First-principles data

With DFT-PBE, we obtain for a neutral Ge-on-Sn antisite in SnGeSiN4 (Cm) (28-atom cell, from the pure elements) a defect formation enthalpy ΔHf of -0.9 eV.
With MACE-MPA-0 (machine-learned potential), we obtain for a neutral Sb monovacancy (VSb) in tetragonal In3P2Sb (I-4m2) (30-atom supercell, referenced to the pure elements) a defect formation enthalpy ΔHf of 1.1 eV.